Formula, System, Theory, Remark, Total mass-weighted distortion ΔQ (0/-1) [amu^½ Å], Largest single-atom relaxation between charge states 0 and -1 [Å]
monoclinic hafnium oxide, "nitrogen on the oxygen site (N_O), 4-fold Hf-coordinated O site, mean distance 2.20 Å, total magnetic moment 1 μB for q = 0 and 0 μB for q = -1, metastable configuration for q = 0", r2SCAN meta-GGA, one charge is never the lowest (negative U), 2.87, 0.15